Simulation summary

Within DFT (PBEsol), Zr3HfO8 in #38 (+1.5% uniaxial strain along [100]) is found to have a mean electron effective mass of 0.79 m_e.
Within DFT (PBEsol), SnHf3O8 in #38 is found to have a mean electron effective mass of 0.52 m_e.
α-GaAsO4 in P3121 (+3% biaxial strain in the (11-20) plane) was studied in DFT (PBEsol), where its mean electron effective mass equals 0.45 m_e.
Bi2Ba2O2Se3 in #12 was studied in DFT (PBEsol), where its mean electron effective mass equals 0.33 m_e.
Within DFT-LDA, TiO2 in #152 is found to have a mean electron effective mass of 1.16 m_e. Experimentally, TiO2 (anatase, I41/amd) has an electron mass of 1 m_e (smallest effective mass, slightly oxygen-deficient).
NaLaTi2O6 in I-42m was studied in DFT (PBE) (remark: doubtful), where its mean electron effective mass equals 0.80 m_e.
A two-dimensional structure of Ga4TeSeS2 was studied in LAK, where its mean electron effective mass equals 0.22 m_e.
Within DFT-LDA, AgNa4Cl5 in #71 (-1.5% uniaxial strain along [010]) is found to have a mean electron effective mass of 0.41 m_e.